Simulation summary

| Compound | Symmetry | Case | Functional | Remark | Result | experiment |
|---|---|---|---|---|---|---|
| In5PAs4 | I-4, tetragonal | - | LDA | - | calculated density 5.578 g/cc; ⟨dNN⟩ 2.573 Å; unit-cell edge length a 9.478 Å; lattice parameter c 5.996 Å; In-site bond length averaged over the 4 nearest neighbours 2.596 Å | - |
| GeSc2S4 | I-4m2, tetragonal | - | GLLB-SC | - | effective mass of electrons 0.50 m_e | - |
| rutile stannic oxide | P4_2/mnm, tetragonal | - | GW (G0W0 from LDA) | - | calculated smallest direct gap 2.258 eV | band gap = 3.7 eV (n-type) |
| Ti2BiLiO6 | R3, rhombohedral | +3% biaxial strain in the (0001) plane | PBEsol | - | harmonic average of the effective mass of holes over crystal directions 2.154 m_e; ΔE vs. the undeformed cell 16.06 meV atom⁻¹; direction-averaged in-plane stress σip (positive for tension) 7.726 GPa | - |
| CdPbSeTe | R3m, rhombohedral | -2.4% biaxial strain in the (10-10) plane | mBJ | - | calculated smallest direct gap 1.457 eV | - |
| CsCl-type RuSi | Pm-3m | - | PBE | without LO-TO splitting | highest optical phonon frequency at Γ 222 cm-1 | - |
| ZrSiO4 | I41/amd | - | PBEsol | - | harmonic average of the effective mass of holes over crystal directions 2.323 m_e | - |
| TaCuS3 | Amm2, orthorhombic | on the lattice of NaTaS3 | LDA | - | electronic density of states near the Fermi level (within about 0.2 eV) 0.280 states/eV per atom | - |